Calculations on the reaction of TaH2Br3 with H2 to form TaH3Br2 and HBr in the gas phase with ωB97X-D3(BJ) yield a Ta-Br distance (reacting bond in the first reactant) of 2.41 Å, a Ta-Br Mayer bond order (reacting bond in the first reactant) of 1.18, a Hirshfeld charge on the Ta in the first reactant of 0.48 e, a H-H distance (reacting bond in the second reactant) of 0.76 Å and a H-H Mayer bond order (reacting bond in the second reactant) of 1.00.